Simulation summary

compound, space group, system, method, remark, electron band mass [m0]
KZnCoH6, "P312, no. 149", pressure: 10 GPa, PBEsol, -, 1.25
C4H5N3O2, P1, +1% uniaxial strain along [010], rVV10, doubtful, 2.99